Crystal; Symmetry; Case; Functional; Remark; Result
CdMg3Te4; P-43m, cubic; substitutional Ti on the Mg site (Ti_Mg), ordered alloy; r2SCAN+rVV10; -; "Bader charge of the Ti atom in charge state +2 1.56 e; Bader charge of the Ti atom in charge state +1 1.48 e; Bader charge of the Ti atom in charge state 0 1.26 e"
gas-phase dissociative electron attachment e⁻ + AsH(NEtMe)2 → As(NEtMe)2⁻ + H; -; -; r2SCAN-D4//ωB97X-D3(BJ); not checked against measurements; thermochemical reaction threshold ΔE(0 K) 1.96 eV